Simulation summary

When the etch step CF4(g) → CF3 (on 3 Ta) + F (on 3 Ta) (CF4 breaking its C-F bond) on bare TaN(0001) in the θ phase, ending in Ta (0.89 nm² slab cell) is calculated with transition-state theory on rev-vdW-DF2//r2SCAN+rVV10 (remark: not checked against measurements; a structure isn't fully relaxed; its electronic state is in doubt; the surface is metastable, as it has a lower form), the log10 of the reaction rate per free site (s⁻¹) from the gas at 1 Torr and 25 °C is -12.1, the log10 of the reaction rate per free site (s⁻¹) from the gas at 1 Torr and 250 °C is -5.5, the log10 of the reaction rate per free site (s⁻¹) from the gas at 1 Torr and 600 °C is -1.7 and the log10 k_ads→TS (s⁻¹) at 25 °C, adsorbed state as reactant is -3.8.
We ran ωB97X-D3(BJ) on the transition state of the gas-phase protolysis WBr5 + N2H4 → W(NH2NH)Br4 + HBr (doublet path) and found that its r_W–Br (breaking bond) is 2.78 Å, its Mayer bond index of the breaking W···Br bond is 0.52, its r_H–N (breaking bond) is 1.38 Å, its Mayer bond index of the breaking H···N bond is 0.27, its length of the forming W–N bond is 2.10 Å and its Mayer bond order of the incipient W···N bond is 1.35.
We ran HSE on Au on Si's site next to interstitial Na in diamond cubic Si (Fd-3m) (net spin 0 μB at charge 0 and 1 μB at charge -1, in a metastable form at charge 0) (remark: the spin is unsure) and found that its acceptor ionization energy (0/-) is 0.73 eV and its trap depth Ec − Et (0/-) is 0.41 eV.
When an O atom (bonded to 1 In, 1 Ga and 1 Zn; 2.58 Å from the defect) at interstitial H (charge -1; as H on metal; nearest metals Ga at 1.6 Å, Zn at 2.7 Å, Ga at 3.1 Å, Ga at 3.2 Å and Zn at 3.3 Å) in amorphous 1:4:1 indium-gallium-zinc oxide is calculated with r²SCAN (remark: such values missed their lab check; a learned potential made the glass; usually not the lowest form at this charge), the oxygen-17 quadrupolar coupling C_Q is 5.93 MHz and the ηQ is 0.25.
When the reactant complex of the gas-phase abstraction YCl3 + SiCl3 → YCl2 + SiCl4 (doublet) is calculated with PW6B95-D3(BJ)//ωB97X-D3(BJ) (remark: not checked against measurements), the enthalpy minus the summed enthalpies of the isolated reactants, all at 298 K is -73.3 kJ mol⁻¹.
When Al at the Zn position in IGZO (R3m) (ordered approximant, net defect charge +1 e, 1×10²⁶ defects/m³, e-ph scattering omitted) is calculated with PBEsol (partly with r2SCAN force constants) + T-matrix and Boltzmann transport (remark: the same calculation in r2SCAN missed its lab check on dopants that give free carriers; the real, disordered material conducts heat much less well), the avg. phonon-defect scattering rate (ΔM only, f = 1.5 THz) is 0.18 ns⁻¹.
We ran r2SCAN+rVV10 on a cluster of 2 Re atoms on Mo(110) precovered with 0.5 ML of O at threefold sites in a (2×1) pattern (best structure found, including reacted configurations) (remark: this method missed its lab check; it reacts with the surface, and a lower structure may well be missing) and found that its −E_form per atom of the adsorbed cluster, relative to isolated adatoms (positive = stable) is 1.17 eV, its per-atom energy with the bulk metal as zero is 2.02 eV and its per-atom atomisation energy of the adsorbed cluster into gas-phase atoms, leaving the clean slab is 5.94 eV.
We ran harmonic transition-state theory on RPBE//rev-vdW-DF2 on the elementary step HCOOH* → CHOH* + O* on CO-covered Rh(211) with 9.4 preadsorbed CO per nm² (slab cell with a surface area of 1.07 nm²) (remark: the barrier may be too high, as the path starts above the reactants' lowest state) and found that its log10 kb (s⁻¹ per site, unit coverages) at 300 °C is 2.5 and its log₁₀ of the reaction probability per gas-surface collision at 300 °C, without blocking by the layer is -32.2.
When an adsorbed Bi monomer at a type-B step (triangular microfacet) on Pd(111) is calculated with transition-state theory on RPBE with PBEsol's prefactor (remark: the same calculation in r2SCAN+rVV10 missed its lab check on barriers; the slab's magnetism may be an artefact), the k_hop,down per path (T = 25 °C) is 0.12 s⁻¹, the k_hop,down per path (T = 100 °C) is 50 s⁻¹, the k_hop,down per path (T = 250 °C) is 50000 s⁻¹ and the k_hop,down per path (T = 400 °C) is 2.3e+06 s⁻¹.
We ran r2SCAN ΔSCF on a complex of Sc at the Zr position and Ti at the Zr position in monoclinic zirconium oxide (charge -1, atom: Ti with 7 O at 1.83 to 2.37 Å, part of the defect) (remark: such values missed their lab check, which had only other elements) and found that its Ti 2p binding energy minus that of titanium substituting for zirconium in charge state 0 is -0.28 eV, its initial-state Ti 2p binding-energy shift with respect to the Ti_Zr defect with charge 0 is -0.34 eV and its final-state component of the Ti 2p CLS (vs. Ti_Zr with q = 0) is 0.06 eV.
We ran HISS on a complex of N at the O position and the O vacancy in baddeleyite-type hafnium dioxide (O sites with 4 Hf ligands, mean bond length 2.20 Å, and 3 Hf ligands, mean bond length 2.08 Å, net spin moment 1 μB when the charge is 0 and 0 μB when it is -1, metastable geometry at charge -1) (remark: this method missed its lab check) and found that its acceptor ionization energy (0/-) is 5.18 eV and its trap depth Ec − Et (0/-) is 1.40 eV.
When an In atom (bonded to 6 O; 3.14 Å from the defect) at interstitial H (charge +1; as a hydroxyl; nearest metals Ga at 2.5 Å, In at 2.7 Å, In at 2.8 Å, Ga at 3.1 Å and In at 3.1 Å) in amorphous In-Ga oxide (In:Ga = 2:1) is calculated with r²SCAN (remark: not checked against measurements; a learned potential made the glass; includes a lasting rearrangement of the glass; without the cell's charged background, about 0.2 eV higher per unit of positive charge; with the core hole its sign may differ), the initial-state In 1s binding energy relative to the average for indium in the defect-free film is -0.01 eV and the In 1s binding energy shift in the initial-state approximation, relative to the same atom without the defect is 0.08 eV.